{"formula": "GaN", "case": "Li_Ga-Mn_Ga, charge -2, spin 2, about Cs symmetry, nucleus: Ga with 4 N at 1.93 to 1.96 Å, 3.23 Å from the atom with the most spin, mean of 2 alike", "xc": "r2SCAN on HSE06 geometries", "remark": "the isotropic part lacks core polarization; in a test radical the isotropic part was over 25% off the all-electron value", "isotropic hf interaction constant a of ⁶⁹Ga [MHz]": 15.0, "anisotropic part (A∥ − a_iso)/2 of the ⁶⁹Ga hyperfine interaction [MHz]": 0.71}